Computed values

[mBJ] Na2PtS2 in Immm: orientationally averaged effective hole mass (harmonic average) = 1.512 m₀
[GGA-PBEsol] ordered AlAs0.2Sb0.8 in Cm: orientationally averaged effective hole mass (harmonic average) = 0.192 m₀, isotropic shear modulus μ (Hill approximation) = 30.57 GPa, aggregate Young's modulus Y (VRH) = 77.72 GPa, isotropic Poisson ratio (VRH) = 0.271, estimated Vickers hardness (empirical correlation) = 4.616 GPa
[GGA-PBEsol] Tl3VSe3S in R3m: orientationally averaged effective hole mass (harmonic average) = 0.709 m₀, isotropic shear modulus μ (Hill approximation) = 8.47 GPa, aggregate Young's modulus Y (VRH) = 23.03 GPa, max. Γ phonon freq. (computed cell) = 465.3 1/cm, energy of mixing ΔE_mix (reference states: Tl3VS4 and Tl3VSe4, both in space group I-43m) = -1.388 meV per atom, isotropic Poisson ratio (VRH) = 0.360
[r²SCAN] PbSn2ZnSe2S2 in Cm: orientationally averaged effective hole mass (harmonic average) = 0.373 m₀, max. Γ phonon freq. (computed cell) = 265.3 1/cm, energy of mixing ΔE_mix (reference states: PbSn2ZnS4 and PbSn2ZnSe4, both in space group Cm) = 6.983 meV per atom
[GGA-PBEsol] Cu3TaSe3Te in R3m: orientationally averaged effective hole mass (harmonic average) = 0.485 m₀, isotropic shear modulus μ (Hill approximation) = 25.26 GPa, aggregate Young's modulus Y (VRH) = 62.53 GPa, stiffness matrix element C11 = 68.97 GPa, stiffness matrix element C12 = 20.27 GPa, stiffness matrix element C13 = 26.93 GPa
[GGA-PBEsol] ordered RbSbS0.5TeSe0.5 in P1 (remark: doubtful): orientationally averaged effective hole mass (harmonic average) = 1.099 m₀
[GGA-PBEsol] Bi3SbO8 in P-1 (remark: doubtful): orientationally averaged effective hole mass (harmonic average) = 2.654 m₀
[r²SCAN] CsTlK2I4 in P2/m (remark: doubtful): orientationally averaged effective hole mass (harmonic average) = 2.224 m₀
[HSE] ordered Cd0.25Mg0.75O in P-4m2 (remark: doubtful): orientationally averaged effective hole mass (harmonic average) = 1.448 m₀
[HSE] Cs4RbCuO2S in P4/mmm (remark: doubtful): orientationally averaged effective hole mass (harmonic average) = 1.897 m₀
[r²SCAN] ordered RbKSe0.25S0.75 in Pm: orientationally averaged effective hole mass (harmonic average) = 1.762 m₀, max. Γ phonon freq. (computed cell) = 193.5 1/cm, energy of mixing ΔE_mix (reference states: RbKS and RbKSe, both in space group Pnma) = 1.934 meV per atom
[MS-B86bl] MgHg2ZnTe4 in P-4m2: orientationally averaged effective hole mass (harmonic average) = 0.117 m₀
[DFT-LDA] SrSc2TiO6 in P-3m1 (remark: doubtful): orientationally averaged effective hole mass (harmonic average) = 0.968 m₀
[DFT-LDA] tetragonal LaSeF: orientationally averaged effective hole mass (harmonic average) = 0.443 m₀, isotropic shear modulus μ (Hill approximation) = 46.00 GPa, aggregate Young's modulus Y (VRH) = 119.5 GPa, stiffness matrix element C11 = 158.6 GPa, stiffness matrix element C12 = 68.84 GPa
[TPSS] HfTeF2 in R3m: orientationally averaged effective hole mass (harmonic average) = 0.308 m₀
[GGA-PBEsol] K4Li4Te3Se in Pm: orientationally averaged effective hole mass (harmonic average) = 0.622 m₀, isotropic shear modulus μ (Hill approximation) = 14.91 GPa, aggregate Young's modulus Y (VRH) = 36.69 GPa, max. Γ phonon freq. (computed cell) = 311.6 1/cm, energy of mixing ΔE_mix (reference states: KLiTe and KLiSe, both in space group Pnma) = 8.089 meV per atom, isotropic Poisson ratio (VRH) = 0.231
[r²SCAN+D3(BJ)-ATM] ordered Ba0.5Sr0.5O2 in Pmmm, 1 + 1 superlattice (remark: doubtful): orientationally averaged effective hole mass (harmonic average) = 1.028 m₀
[vdW-DF3-opt1] AgGa3P2Se2 in P-4m2: orientationally averaged effective hole mass (harmonic average) = 0.151 m₀
[HSE] ordered K2S0.5Te0.5 in R-3m (remark: doubtful): orientationally averaged effective hole mass (harmonic average) = 1.981 m₀
[r²SCAN+D4] Li2CaOTe in P4/mmm: orientationally averaged effective hole mass (harmonic average) = 0.624 m₀
[optB88-vdW] BeZnS2 in P-4m2: orientationally averaged effective hole mass (harmonic average) = 0.455 m₀, isotropic shear modulus μ (Hill approximation) = 45.51 GPa, aggregate Young's modulus Y (VRH) = 115.3 GPa, stiffness matrix element C11 = 150.8 GPa, stiffness matrix element C12 = 31.34 GPa
[r²SCAN] Al7P6As in R3m: orientationally averaged effective hole mass (harmonic average) = 0.426 m₀
[DFT-LDA] Cs2POF5 in I4mm (remark: doubtful): orientationally averaged effective hole mass (harmonic average) = 2.777 m₀
[r²SCAN+D3(BJ)] Se4I4Br3Cl in P1: orientationally averaged effective hole mass (harmonic average) = 0.862 m₀, max. Γ phonon freq. (computed cell) = 272.1 1/cm, energy of mixing ΔE_mix (reference states: SeICl and SeIBr, both in space group P1) = 1.8 meV per atom